Computed values

PBE run on Eu2AlF7 (space group P-1) finished: volume = 14.8 Å³/atom
r2SCAN+U+rVV10 run on ScCrF5 (space group C2/c) finished: volume = 14.5 Å³/atom
r2SCAN run on KBaTa2O6 (space group P4/mmm) finished: volume = 13.2 Å³/atom
HSEsol run on K7I5 (space group C2/m) finished: volume = 48.2 Å³/atom